First-principles data

r2SCAN meta-GGA gives the (100) surface of Cs10TaAsS8Cl4 in Imm2 a surface energy per unit area of 0.23 J m-2.
r²SCAN+rVV10 gives the (211) surface of YPd3S4 in Pm-3n (another cut) a surface energy per unit area of 1.11 J m-2.
r²SCAN+rVV10 gives the (11-1) surface of Ag2InAlTe2Se2 in C2 a surface energy per unit area of 0.43 J m-2.
r2SCAN meta-GGA predicts that the (10-11) face of BO3Tl3 in No. 176 has a surface energy per unit area of 0.18 J m-2.
r2SCAN meta-GGA gives the (110) surface of Sm2GeB2O8 in Pbcn a surface energy per unit area of 1.16 J m-2.
r2SCAN meta-GGA gives the (101) face of AgCu7In8Te16 in No. 82 (remark: may be polar) a surface energy per unit area of 0.42 J m-2.
r2SCAN meta-GGA predicts that the (100) face of Mg2O3Zn in No. 36 has a surface energy per unit area of 1.42 J m-2.
r2SCAN meta-GGA gives the (20-21) surface of Sc3GeN2 in P63/mmc a surface energy per unit area of 1.53 J m-2.
r2SCAN meta-GGA predicts that the (111) face of Hf3Lu4O12 in No. 2 has a surface energy per unit area of 1.06 J m-2.
r2SCAN meta-GGA predicts that the (103) surface of Ta5Nb3 in P4/mmm has a surface energy per unit area of 2.51 J m-2.
r2SCAN meta-GGA gives the (310) face of La7MnN16O8Ta8 in No. 1 a surface energy per unit area of 1.51 J m-2.
r²SCAN+U+rVV10 predicts that the (10-1) face of Ca2MoO6Ta in No. 11 has a surface energy per unit area of 1.59 J m-2.
r²SCAN+rVV10 gives the (110) face of BeO3Zn2 in No. 36 a surface energy per unit area of 1.48 J m-2.
r²SCAN+rVV10 predicts that the (101) surface of Ca3Al2As4 in C2/c has a surface energy per unit area of 0.69 J m-2.
r²SCAN+rVV10 gives the (211) face of Hg2NTi4 in No. 227 a surface energy per unit area of 1.67 J m-2.
r2SCAN meta-GGA predicts that the (011) face of CCr3N in No. 63 has a surface energy per unit area of 1.68 J m-2.
r2SCAN meta-GGA predicts that the (111) face of Ge4Ir3 in No. 62 has a surface energy per unit area of 1.32 J m-2.
r2SCAN meta-GGA gives the (110) face of Co16CuSi15 in No. 225 a surface energy per unit area of 1.38 J m-2.
r2SCAN meta-GGA gives the (11-23) surface of Mn3C2 in R-3c a surface energy per unit area of 1.88 J m-2.
r²SCAN+rVV10 gives the (10-11) face of Mg2P2Zn in No. 156 a surface energy per unit area of 0.73 J m-2.
r2SCAN meta-GGA predicts that the (20-1) surface of YPt8P2 in C2/m has a surface energy per unit area of 1.32 J m-2.
r2SCAN meta-GGA gives the (11-20) face of LiNbO3-type O3SnZn a surface energy per unit area of 1.57 J m-2.
r2SCAN meta-GGA gives the (10-3) face of BiSc6Se3 in No. 11 a surface energy per unit area of 0.81 J m-2.
r²SCAN+rVV10 predicts that the (20-1) surface of NiGa15Bi8P8 in C2 has a surface energy per unit area of 0.86 J m-2.
r²SCAN+rVV10 gives the (110) surface of chalcopyrite CuGaSe2 in I-42d a surface energy per unit area of 0.56 J m-2.
r2SCAN meta-GGA gives the (100) face of MgPd5Sb in No. 123 a surface energy per unit area of 1.43 J m-2.
Experimentally, CSi (hexagonal, P63mc) has a mean surface energy of 3 J/m². r²SCAN+rVV10 gives the (11-23) face of 27R-CSi in No. 160 (remark: may be polar) a surface energy per unit area of 3.54 J m-2.
r2SCAN meta-GGA predicts that the (310) face of HgSnTe4Tl2 in No. 121 has a surface energy per unit area of 0.22 J m-2.
r2SCAN meta-GGA gives the (111) face of Hf3OSc in No. 221 a surface energy per unit area of 1.55 J m-2.
r2SCAN meta-GGA gives the (110) surface of Sc2Mn3Co in Cmcm a surface energy per unit area of 1.60 J m-2.
r2SCAN meta-GGA predicts that the (10-1) surface of Mg8MnIn7F40 in C2 (remark: perhaps lowered by a distortion) has a surface energy per unit area of 0.91 J m-2.
r2SCAN meta-GGA predicts that the (021) face of LiRh3 in No. 44 has a surface energy per unit area of 2.16 J m-2.